Computed values

* an O vacancy with added NH near the interface of amorphous SiO2 on amorphous InGaZnO4, 3.3 Å into the amorphous InGaZnO4 from interface 1: HSE06 (remark: one site in one model; a metastable level; the glass itself may hold the carrier; the passivant doesn't stay bonded at the defect; includes a wider rearrangement of the stack; an unsure charge correction; its depth differs with its charge; this method missed its lab check) Fermi level above the amorphous InGaZnO4 VBM at which charge states +4 and +3 have equal formation energy 1.90 eV